First-principles data

TlPF6 in R-3m, no. 166, +1.6% biaxial (0001) strain at constant perpendicular cell length; r2SCAN meta-GGA (remark: doubtful: two programs disagree under PBEsol); smallest first-neighbour distance of thallium: 3.049 Å; maximum distance from Tl to its first-shell neighbors: 3.062 Å